crystal & symmetry & method & result \\
\hline
C$_{12}$H$_{36}$Cl$_2$P$_4$W & I$\bar{4}$2m & r²SCAN+rVV10 & binding energy per atom relative to free atoms (SOC included) 3.91 eV/atom \\
Ta4Mo5 & I4/mmm & DFT-r2SCAN & density of states at the Fermi energy 0.51 per eV per atom \\
KAuH$_2$ & Pnma & DFT-r2SCAN & b-axis electron effective mass 0.29 m₀; conduction-band effective mass along a 0.62 m₀; electron effective mass along the c axis 2.3 m₀ \\
pyrochlore Gd$_2$Mn$_2$O$_7$ & - & r²SCAN+U & density of states effective mass for electrons 0.87 m₀; effective density of states in the conduction band at room temperature 2e+19 cm^-3; splitting between the lowest CB and the next like-spin CB 0.00 eV; absolute energy difference between the majority- and minority-spin conduction band edges 1.50 eV; effective mass of holes 1.8 m₀; density-of-states mass m$_d$* for holes 3.3 m₀ \\
Rb$_3$Gd(BO$_3$)$_2$ & P$\bar{3}$m1 & DFT-r2SCAN & average volume per atom 16.4 Å³ per atom \\
Li$_4$ZnTeO$_6$ & C2 & r²SCAN shifted to the HSE06 gap & long-wavelength index of refraction 1.80; electronic part of the relative permittivity (ε$_{el}$) 3.23; index of refraction at 589 nm 1.82; long-wavelength refractive-index anisotropy 0.022; birefringence (λ = 589 nm) 0.023; Abbe coefficient 52 \\
Sm$_4$Fe$_3$B$_6$ & C2/m & DFT-r2SCAN & nearest-neighbour B–B distance 1.79 Å; minimum Fe–B interatomic distance 2.15 Å; nearest-neighbour Fe–Fe distance 2.55 Å; minimum Sm–B interatomic distance 2.69 Å \\
CaTi(PO$_4$)$_2$ & P$\bar{3}$m1 & DFT-r2SCAN & bulk modulus B 98 GPa \\
Bi$_2$SbTe$_3$ & P$\bar{3}$m1 & r²SCAN+rVV10 & density of states at the Fermi energy 0.026 per eV per atom \\
K3Cd2OsO6 & C2/m & DFT-r2SCAN & density of states effective mass for electrons 5.1 m₀; effective density of states in the conduction band at room temperature 2.9e+20 cm^-3; splitting between the lowest CB and the next like-spin CB 0.23 eV; effective mass of holes 2.8 m₀; density-of-states mass m$_d$* for holes 8.1 m₀; N$_V$ (300 K) 5.8e+20 cm^-3 \\
kolbeckite (ScPO$_4$·2H$_2$O) & - & DFT-r2SCAN & C$_{11}$ 116 GPa; C$_{12}$ 51.2 GPa; C$_{13}$ 26.1 GPa; C$_{22}$ 93.4 GPa; C$_{23}$ 27.7 GPa; C$_{33}$ 122 GPa \\
Co$_3$Ir & Pmmm & DFT-r2SCAN & computed E$_{gap}$ 0.00 eV \\